[MACE-MPA-0 (machine-learned potential)] MoNi₃ (R3̄m), on the lattice of MoPd3: elastic constant C44 = 21.32 GPa, Poisson's ratio (Hill average) = 0.184, longitudinal speed of sound in a polycrystal = 2.683 km/s, transverse speed of sound in a polycrystal = 1.670 km/s, elastic Debye temperature = 220.5 K
[PET-OMat-S (machine-learned potential)] TiNbAu₈Ag₂ (P4/mmm): elastic constant C44 = 36.67 GPa, Poisson's ratio (Hill average) = 0.399, longitudinal speed of sound in a polycrystal = 3.314 km/s, transverse speed of sound in a polycrystal = 1.356 km/s, elastic Debye temperature = 175.1 K